Simulation summary

Gd-doped monoclinic ZrO2 (P21/c) with Gd on 6.25% of cation sites and charge-compensating vacancies on 1.56% of O sites, Zr30Gd2O63 SQS supercell, one configuration, matched to the polar phase's (001) plane at +3% biaxial strain, own lowest-energy orientation by r2SCAN+rVV10 => effective coordination number of Gd 6.8, mean bond length of Gd 2.307 Å, effective coordination number of Zr 6.5, mean bond length of Zr 2.143 Å, effective coordination number of O 3.4, mean bond length of O 2.152 Å